{"compound": "amorphous SiO2 with 4.1 Si-CH3 groups/nm²", "system": "reaction MoOCl4 → MoOCl3* + Cl* (opening one of the surface's Si-O bonds), in-plane cell area 1.45 nm², pressure of the gas 10 Pa", "method": "transition-state theory on ωB97M-V//r2SCAN+rVV10", "remark": "r2SCAN+rVV10 missed its lab check on sticking probabilities; a higher saddle may lie on the way; may include the release of crowding strain; one patch of a glass that a learned potential made; the slab may have a lower form; with estimated vibrations", "log k (base 10, k in s⁻¹) for the surface reaction from the adsorbed state at 250 °C": -0.2}